Simulation summary

Y in place of Zr paired with a vacancy of O at the 180° domain wall on (010) in polar orthorhombic (Pca21) ZrO2 (with the tetragonal pattern reversed and the polar layers in register, which is locally Pbca, charge +1, defect at (0, 0, 0) and (-0.25, -0.25, -0.25) of the non-polar parent's cell, 3-fold O site, one defect per 54 Å² of wall) was studied in r2SCAN on r2SCAN+rVV10 geometries (remark: not checked against measurements; uncorrected for its images' field, which can attract the wall), where its E$_{bind}$ (defect–wall, positive when attractive) equals -0.012 eV and its magnitude of the defect energy difference between the two domains equals 0.657 eV.
Within HSE06 on r2SCAN+rVV10 geometries, Zn_Ga at the 180° (10$\bar{1}$0) domain wall in wurtzite GaN (the zigzag inversion boundary IDB*, charge -1, one defect per 99 Å² of wall) (remark: not checked against measurements; uncorrected for its images' field, which can attract the wall) is found to have an E$_{bind}$ (defect–wall, positive when attractive) of 0.063 eV and a magnitude of the defect energy difference between the two domains of 0.000 eV.
Within HSE06 on r2SCAN+rVV10 geometries, the Sc-for-Al and O-for-N co-substitution pair at the (21$\bar{3}$0) 180° domain wall of wurtzite-structure AlN (an IDB* with a kink every 2½ cells, whose step moves those kinks, charge +1, defect at (0.333, 0.667, 0) and (0.333, 0.667, -0.5) of the non-polar parent's cell, one defect per 82 Å² of wall) (remark: not checked against measurements; uncorrected for its images' field, which can attract the wall) is found to have an E$_{bind}$ (defect–wall, positive when attractive) of 0.100 eV and a magnitude of the defect energy difference between the two domains of 0.289 eV.
La in place of Hf paired with a vacancy of O at the 180° domain wall on (110) in polar orthorhombic (Pca21) Hf0.5Zr0.5O2 (with the tetragonal pattern reversed and the polar layers in register, cations ordered in planes that alternate along c, charge +1, defect at (0, 0, 0) and (0.25, -0.25, 0.25) of the non-polar parent's cell, 3-fold O site, one defect per 74 Å² of wall) was studied in r2SCAN+rVV10 (remark: not checked against measurements; the defect changes its form as the wall passes; a layer can be half reversed, so the wall's places are only nominal; uncorrected for its images' field, which can attract the wall), where its E$_{bind}$ (defect–wall, positive when attractive) equals 1.061 eV.